Y<sub>3</sub>Zn<sub>2</sub>Al<sub>7</sub> intermetallic (R-3m) by r2SCAN+SOC (remark: doubtful) → electronic DOS in a window of about ±0.4 eV centered on the Fermi energy 0.313 states/eV per atom
MgPt<sub>2</sub>Ga intermetallic (P4/mmm) by DFT-PBEsol → electronic DOS in a window of about ±0.4 eV centered on the Fermi energy 0.245 states/eV per atom